Calculations on the vapor-phase abstraction reaction of Zn(CH3)2 with chlorine atoms producing Zn(CH2)(CH3) and HCl with ωB97X-D3(BJ) yield a reaction entropy at 298 K and 1 bar of 29.3 J/(mol K) and a zero-point contribution to the reaction enthalpy of -16.6 kJ/mol.
With CCSD(T)//ωB97X-D3(BJ), we obtain for the gas-phase dissociative ionization e⁻ + Si(iBu)Cl3 → SiCl3 + iBu⁺ (rearranged) + 2 e⁻ (remark: not checked against measurements) a thermochemical threshold energy at 0 K of 10.53 eV.
With r2SCAN ΔSCF on r2SCAN+rVV10 geometries, we obtain for an Al atom (bonded to 2 C and Cl, and to N of the surface) of intact adsorbed AlMe2Cl on clean, distorted cubic TaN(100) surface (coverage 0.65 per nm²) (remark: its lab check passed, but had no case like this; the thin slab distorts; the surface is metastable, as it has a lower form; the slab is probably too thin, so it may be 0.4 eV off; its calibration, in a metal, may not carry over) a core-level Al 2p3/2 binding energy (from the Fermi level, calibrated to one measured line) of 74.23 eV.
With DFT-r2SCAN, we obtain for Be on Al's site next to a vacancy of As in zinc-blende AlAs (F-43m) (in its lowest form at each charge) (remark: not checked against measurements) a lowest principal value of the elastic dipole (positive if it expands the crystal) (charge +2, Fermi level at the valence band top) of 2.8 eV, a middle principal value of the elastic dipole (positive if it expands the crystal) (charge +2, Fermi level at the valence band top) of 2.8 eV and a highest principal value of the elastic dipole (positive if it expands the crystal) (charge +2, Fermi level at the valence band top) of 4.0 eV.